[LAK with a full core hole on r²SCAN geometries] amorphous InGaZnO4 (a-InGaZnO4), O atom (neighbours Ga at 1.92 Å (which has 5 O), Zn at 1.97 Å (4 O), Zn at 2.06 Å (5 O), In at 2.18 Å (5 O)), no defects, quench #8, broadening = 1 eV, energy calibrated to expt. ZnO peak (remark: such values missed their lab check; a learned potential made the glass): O K-edge onset energy (σ = 0.25 Mb) = 532.37 eV, normalized first moment of the O K-edge XAS spectrum over 528–548 eV = 538.77 eV, O K-edge XANES peak energy (peak 1 of 4) = 534.4 eV, O K-edge absorption peak energy (2nd of 4 peaks) = 538.8 eV, E_peak (O K-edge absorption, peak 3 of 4) = 542.3 eV, O K-edge NEXAFS peak position (4th of 4) = 545.9 eV